DFT results

A (110)-oriented surface of magnesium cyanamide [I-42d] (6.3 Å film) was studied in HISS, where its EA equals 1.64 eV.
Within TM, Pb substituting for Ca in CaYS2 [R-3m] (1 in 7) (remark: doubtful: it includes the strain energy of another functional's geometry) is found to have a substitutional energy of 4.00 eV.
Within DFT-HSE06, CaH2CdO2Cl2 [P3m1] is found to have a calculated max. energy gap near EF of 4.739 eV and a calculated energy gap between occupied and unoccupied states of 4.739 eV.
Mo2V4SrBaO16 [C2/m] was studied in DFT-HSE06, where its maximum local spin moment equals 1.464 μ_B.
The (11-20) surface of Sr2TeBr2 [P-3m1] (4.7 Å film) was studied in DFT-HSE06, where its ionization potential (IP) equals 6.00 eV.
A neutral Mg-site vacancy (V(Mg)) in CaMgGe (calcium magnesium germanide) [P4/nmm] (48-atom cell) was studied in MS0, where its calculated max. energy gap near EF equals 0.341 eV and its calculated energy gap between occupied and unoccupied states equals 0.000 eV.
Within DFT (LDA), niobium gallium carbide MAX phase is found to have a density of states within about 0.4 eV of the Fermi energy of 0.410 states/eV per atom.
Within DFT-HSE06, Ba3HfZr2P6 (barium hafnium zirconium phosphide) [C2/m] is found to have a calculated VBM–CBM gap of 0.00 eV.
A (100)-oriented surface of SrRuSb2 (strontium ruthenium antimonide) [P4/nmm] (10.9 Å film) was studied in DFT-r2SCAN, where its avg. NN distance rNN equals 2.885 Å, its slab thickness between the outermost nuclei equals 9.050 Å and its minimum nearest-neighbour distance equals 2.536 Å.
Within MACE-MPA-0 (machine-learned potential), substitutional Cl on the Te site (Cl(Te)) (next to 3 Hg and 1 Mg) in Hg2MgSTe2 [Cm] (1 in 12) is found to have a substitutional energy of -0.98 eV.
Substitutional Te on the S site (Te(S)) in RuPS [P2_1/c] (1 in 12) was studied in DFT-r2SCAN, where its substitutional energy equals 1.80 eV.
NbWMo2Te8 (niobium tungsten molybdenum telluride) [P-6m2] was studied in rVV10, where its density of states within about 0.4 eV of the Fermi energy equals 0.342 states/eV per atom.
Substitutional Y on the La site (Y(La)) in LaNi2Al3 intermetallic [P6/mmm] (1 in 9) was studied in DFT-HSE06, where its substitutional energy equals -0.29 eV.
Within DFT-PBEsol, a neutral Ag-on-Cu antisite defect (Ag(Cu)) (12-fold site) in Ag2Cu intermetallic [P-3m1] (36-atom cell, Cu-rich) is found to have an energy of formation of -0.23 eV.
Ta2Nb2CrC5 (tantalum niobium chromium carbide) [R-3m] was studied in DFT-PBEsol, where its density of states within about 0.4 eV of the Fermi energy equals 0.417 states/eV per atom, its near-EF spin polarization equals 21.04 % and its maximum local spin moment equals 1.601 μ_B.
Within DFT-PBEsol, a (110)-oriented surface of LaZrTe3 (lanthanum zirconium telluride) [C2/m] (7.8 Å film) is found to have a surface formation energy of 0.62 J m-2.
A (110)-oriented surface of Ge4SeTe3 [P2/c] (10.4 Å film) was studied in DFT-r2SCAN (remark: doubtful: the cells may differ in a second way, such as a distortion that only some of them made, so their differences needn't come from the stated change), where its EA equals 3.64 eV.
A (100)-oriented surface of Pb5STe4 [C2/m] (12.9 Å film) was studied in DFT (LDA) (remark: doubtful: it includes the strain energy of another functional's geometry), where its surface formation energy equals 0.47 J m-2.
Within DFT-PBEsol, Sn substituting for In (9-fold site) in AgIn5 [I4/mcm] (1 in 20) is found to have a density of states within about 0.4 eV of the Fermi energy of 0.418 states/eV per atom.
Within evGW0@r2SCAN, a neutral O interstitial in Ba6HfO8 [Fm-3m] (30-atom cell) is found to have a calculated max. energy gap near EF of 3.931 eV and a calculated energy gap between occupied and unoccupied states of 3.931 eV.
Y2ZrZn3 intermetallic [P-3m1] was studied in DFT-PBEsol, where its density of states within about 0.4 eV of the Fermi energy equals 0.929 states/eV per atom.
Within DFT-r2SCAN, Ti4VN4 [I4/m] is found to have a calculated VBM–CBM gap of 0.00 eV.
Ni2Cu4Al9 intermetallic [P-3m1] was studied in DFT-r2SCAN, where its lattice parameter a equals 4.088 Å and its c-axis lattice parameter equals 14.68 Å.
A two-dimensional crystal of Mo2WS4Te2 [Cm] (2 layers) was studied in r2SCAN+rVV10, where its EA equals 3.88 eV.
Nb5IrRh4 intermetallic [P4/mmm] was studied in DFT-PBEsol, where its C33 equals 413.1 GPa, its C44 equals 122.2 GPa, its Poisson's ratio νH in the Hill approximation equals 0.334, its polycrystalline P-wave velocity equals 5.701 km s⁻¹, its aggregate shear-wave velocity VS equals 2.844 km s⁻¹ and its elastic Debye temperature θD equals 382.0 K.
Within N12, a (101)-oriented surface of Nb4VGe3 (niobium vanadium germanide) [I4/mcm] (11.2 Å film) is found to have a density of states within about 0.2 eV of the Fermi energy of 0.672 states/eV per atom.
Within r2SCAN+rVV10, CaAu2Al [P63/mmc] is found to have a density of states within about 0.4 eV of the Fermi energy of 0.366 states/eV per atom.
Within r2SCAN+rVV10, scandium monochloride [R-3m] is found to have a density of states within about 0.2 eV of the Fermi energy of 1.610 states/eV per atom and a mean magnitude of the group velocity on the Fermi surface of 1.125 10⁵ m/s.
Substitutional Pb on the Sn site (Pb(Sn)) (site 2 of 3) in La2Pd3TiSn4 intermetallic [C222] (1 in 12) was studied in DFT-PBEsol, where its density of states within about 0.4 eV of the Fermi energy equals 0.578 states/eV per atom.
Within rev-vdW-DF2, Sn2TaS2Se4 [C2/m] is found to have an atomic volume of 24.4 Å3/atom.
A (110)-oriented surface of anatase titanium dioxide (4.0 Å film) was studied in DFT-PBEsol, where its ionization potential (IP) equals 6.02 eV. In the lab, TiO2 (anatase, I41/amd) shows an ionisation energy of 7.3 eV (valence band maximum relative to vacuum).
A (110)-oriented surface of AgZnTe2 (silver zinc telluride) [I-42d] (4.4 Å film) was studied in DFT-HSE06 (remark: doubtful: it includes the strain energy of another functional's geometry), where its surface formation energy equals 0.24 J m-2.